{"compound": "Co(100) [Fm-3m] on BaSrTi2O6(110) [I4mm] [perovskite (100)]", "method": "r2SCAN+rVV10", "shortest distance across [Å]": 1.96, "interface dipole [eV]": 0.07}
{"compound": "La5Si3 deposited on Si(111), with Ga segregation", "method": "r2SCAN with HSE06 band edges", "remark": "this method failed its lab check", "electron barrier [eV]": 0.41, "hole barrier [eV]": 0.71}
{"compound": "ScGe deposited on ZnSe(001)", "method": "r2SCAN with HSE06 band edges", "remark": "this method failed its lab check", "electron barrier [eV]": 0.85, "hole barrier [eV]": 1.44}
{"compound": "RhPb2 on SiGe(001)", "method": "r2SCAN with HSE06 band edges", "remark": "this method failed its lab check", "electron barrier [eV]": 0.82, "hole barrier [eV]": 0.21}